First-principles data

## orthorhombic SrTbAuTe₃ (Cmcm, orthorhombic)
r2SCAN+rVV10 results
occupied Te 5p band center relative to the valence band maximum: -2.78 eV

## YAgSeS (Cmm2)
r2SCAN results
occupied S 3p band center relative to the valence band maximum: -3.00 eV

## triclinic Li₂PbRuCl₈ (P-1, triclinic)
r2SCAN+rVV10 results
occupied Cl 3p band center relative to the valence band maximum: -2.65 eV

## RbBaUI6 (P-31c)
r2SCAN+U results
occupied U 5f band center relative to the valence band maximum: -0.07 eV
5p orbital population per I atom (occupied states): 5.5
occupied I 5p band center relative to the valence band maximum: -2.34 eV

## monoclinic GaIrSe₃ (P2₁/m, monoclinic)
r2SCAN+rVV10 results
occupied Se 4p band center relative to the valence band maximum: -3.46 eV

## orthorhombic LiAgPbI₄ (Imma, orthorhombic)
r2SCAN+rVV10 results
occupied I 5p band center relative to the valence band maximum: -1.72 eV

## Ga8BiAs7 (F-43m)
r2SCAN results
occupied Bi 6p band center relative to the valence band maximum: -2.55 eV
4s orbital population per As atom (occupied states): 1.4
occupied As 4s band center relative to the valence band maximum: -11.28 eV
4p orbital population per As atom (occupied states): 3.6
occupied As 4p band center relative to the valence band maximum: -3.35 eV

## monoclinic LaICl₂ (P2₁/m, monoclinic)
r2SCAN+rVV10 results
occupied Cl 3p band center relative to the valence band maximum: -2.81 eV

## BaPb3I8 (R-3m)
r2SCAN+rVV10 results
occupied I 5p band center relative to the valence band maximum: -1.33 eV

## rhombohedral CsBiZn₂Cl₈ (R-3, rhombohedral)
r2SCAN+rVV10 results
occupied Zn 3d band center relative to the valence band maximum: -5.28 eV
3p orbital population per Cl atom (occupied states): 5.6
occupied Cl 3p band center relative to the valence band maximum: -1.78 eV

## monoclinic KBeSbSe₃ (P2₁/m, monoclinic)
r2SCAN+rVV10 results
occupied Se 4p band center relative to the valence band maximum: -2.37 eV

## K2ZrSe2S (C2/c)
r2SCAN+rVV10 results
occupied S 3p band center relative to the valence band maximum: -1.54 eV

## trigonal NaTlBaCl₆ (P312, trigonal)
r2SCAN+rVV10 results
occupied Cl 3p band center relative to the valence band maximum: -0.83 eV

## Ag3SbTe3 (R-3)
r2SCAN+rVV10 results
occupied Te 5s band center relative to the valence band maximum: -11.37 eV
5p orbital population per Te atom (occupied states): 4.5
occupied Te 5p band center relative to the valence band maximum: -2.85 eV

## monoclinic RbTlIn₂Br₄ (P2/m, monoclinic)
r2SCAN+rVV10 results
occupied In 5s band center relative to the valence band maximum: -2.64 eV
5p orbital population per In atom (occupied states): 0.8
4p orbital population per Br atom (occupied states): 5.5
occupied Br 4p band center relative to the valence band maximum: -2.55 eV

## monoclinic RbGa₃S₅ (P2₁/c, monoclinic)
r2SCAN+rVV10 results
occupied S 3p band center relative to the valence band maximum: -1.95 eV